DFT results

Task: estimate the DD-r2SCAN result for Ta on In's site in zinc-blende InP (F-43m) (net spin 1 μB at charge +1 and 2 μB at charge 0).
Answer: (+/0) level relative to the valence band maximum 0.92 eV and (+/0) level's depth below the conduction band minimum 0.56 eV

Q: What does r2SCAN+rVV10 give for SiH3(NMe2) adsorbed on bare amorphous HfO2 (coverage 0.84 per nm², intact) (remark: one small patch, and a learned potential made the glass)?
A: The net Bader charge of the adsorbate is 0.26 e and the VL shift upon adsorption is -0.39 eV.

Q: What does PBE0-D3(BJ) on r2SCAN+rVV10 geometries give for the reaction Hf-O + HCl → Hf-Cl + H-O of one molecule with one Hf-O bond in amorphous Hf2Si2O5N2 (at one 2.04 Å bond picked for a low transition state, with the attacked Hf bonded to 2 N and 3 O, and the leaving O to 3 Hf at angles of 100° and 143° to the bond) (remark: a learned potential made the glass; the molecule splits at another bond first; the attacked bond doesn't fully break)?
A: The calculated HOMO–LUMO gap of the product cell at Γ is 4.56 eV.

Task: estimate the PBEsol result for silicon at the coincidence-lattice interface of iridium (111) with the nitrogen-terminated (0001) face of WC-type TaN (one solute atom per 1.02 nm², matched at 16:13 surface cells, rotated by 13.9°, TaN strained by 2.7% and 2.7%) (remark: the same calculation in r2SCAN missed its lab check; an idealized interface, with no sites tried inside the TaN; the fracture surfaces are metastable).
Answer: Rice-Wang strengthening energy per solute atom (positive = strengthening, negative = embrittling), solute remaining on the TaN surface 0.38 eV

Q: What does rev-vdW-DF2 give for the band of the antisymmetric Ti-O stretch of O bonded to three Ti (16 modes per cell) on TiN(111), with a full layer of O in the places of the next N, and H on one O in three (0.9 nm² cell) (remark: not checked against measurements; an idealized termination)?
A: The IR intensity per cell from the dynamic dipole normal to the surface is 0.0 km/mol.

Task: estimate the HSE06 ΔSCF on r2SCAN geometries result for a defect pair of a N-for-O substitution and a Ta-for-Hf substitution (N_O–Ta_Hf) in ordered Hf0.5Zr0.5O2 (Pc) (polar orthorhombic phase, Hf and Zr in alternate (001) planes, charge +2, on the O site with 2 Hf at 2.04 to 2.13 Å and 1 Zr at 2.17 Å, atom: O with 1 N at 1.55 Å, 1 Ta at 1.97 Å and 1 Zr at 2.23 Å, 1.5 Å from the defect) (remark: such values missed their lab check).
Answer: O 1s binding energy shift with respect to the corresponding site in the pristine bulk 2.49 eV and ΔE_B(O 1s) relative to the perfect-crystal O site average 2.24 eV

Task: estimate the PBEsol result for the band of the bend of CH bonded to two C and Ru (mixed with the wag of CH2 bonded to two C; the 3rd highest in wavenumber of 7 such; 2 modes per cell) at the reacting site after the step Ru(chd)(CO)3 → Ru(chd)(CO)2* + CO (chd = 1,3-cyclohexadiene) on β-Si3N4(0001) (NH2: 6.0 nm⁻², NH: 6.0 nm⁻²) (1.5 nm² cell) (remark: such values missed their lab check in r2SCAN+rVV10; the product may have lower forms).
Answer: intensity-weighted mean harmonic frequency 1106 1/cm

Q: What does r2SCAN give for an Au-for-Al substitution (Au_Al) in w-AlN (charge -2, atom: N with 3 Al at 1.82 Å and 1 Au at 2.21 Å, 2.2 Å from the defect)?
A: The net Bader charge on N in the ground state is -2.16 e and the Bader charge difference Δq of N (defective minus pristine crystal) is 0.24 e.